First-principles data

Crystal; System; Theory; Remark; log10 k_fwd (s⁻¹) at 200 °C; log10 k_fwd (s⁻¹) at 300 °C; log10 k_fwd (s⁻¹) at 400 °C
SiH3OC(CF3)(CHC(CF3)(O))* → hfac* + SiH3* on Ir(111); hfac: hexafluoroacetylacetonate; harmonic transition-state theory on RPBE//rev-vdW-DF2; "the path may rise further; it probably has a faster way to split; only an estimate, as no saddle converged; further bonds break past the saddle; the reactant is unbound in this method, so this means little"; 7.7; 8.5; 9.0